First-principles data

intermetallic Mg$_{3}$PdZn$_{2}$ (P4/mmm, No. 123) by DFT (LDA) => density of states within about 0.2 eV of the Fermi energy 0.284 states/eV per atom